Simulation summary

K2Ni3S4 (space group Fddd); HSE06; theoretical energy gap 2.21 eV
lithium iron arsenide (LiFeAs) (space group P4/nmm); r2SCAN; theoretical energy gap 0.00 eV
ordered Sr0.25Ca0.75S (space group R-3m); HSEsol; theoretical energy gap 3.21 eV
La2O3Te (space group Immm); HSE06; theoretical energy gap 0.60 eV
TaCuAlH (space group P4/nmm); r2SCAN; theoretical energy gap 0.00 eV
Na3Ra2BaP3 (space group P63/mcm); r²SCAN+rVV10; theoretical energy gap 1.12 eV
Tl4Ag2Se3 (space group C2/m); r2SCAN; theoretical energy gap 0.11 eV
LuHfO2N (space group P21/m); HSE06; theoretical energy gap 4.47 eV
Rb2PdS6 (space group I4/m); HSE06; theoretical energy gap 2.18 eV
RbSbF6 (space group R-3); HSE06; theoretical energy gap 7.74 eV
NaGaS2 (space group Pna21); PBE; theoretical energy gap 2.64 eV
GdPd2Si (space group Pnma); r2SCAN; theoretical energy gap 0.00 eV